Computed values

Q: What does LAK on r2SCAN geometries give for a Ga atom (bonded to 4 O; 2.68 Å from the defect) at an O vacancy (charge 0; the missing O was bonded to 1 In and 2 Ga; nearest metals Ga at 1.5 Å, In at 1.9 Å, Ga at 2.7 Å, Zn at 3.2 Å and Zn at 3.3 Å) in amorphous InGaZnO4 with a low mass density of 4.75 g cm⁻³ (remark: such values missed their lab check; a learned potential made the glass)?
A: The quadrupole coupling C_Q of ⁷¹Ga is 28.7 MHz.